Simulation summary

reaction Ru(CH2CHCHCH2)* + O* → Ru* + CH2CHCHCH2O* on Ru(10-11) | r2SCAN+rVV10//rev-vdW-DF2 (remark: this method puts whole depositions too far uphill) | reaction energy with each species adsorbed separately: 0.70 eV